{"compound": "a single Bi adatom at a close-packed step of Pt(100)", "method": "transition-state theory on r2SCAN+rVV10", "remark": "this method missed its lab check on barriers; the program warned about an electronic state", "jump rate per path over the step edge to the lower terrace at 25 °C [s⁻¹]": 2.5e-08, "jump rate per path over the step edge to the lower terrace at 100 °C [s⁻¹]": 0.00024, "jump rate per path over the step edge to the lower terrace at 250 °C [s⁻¹]": 8.6, "jump rate per path over the step edge to the lower terrace at 400 °C [s⁻¹]": 2800}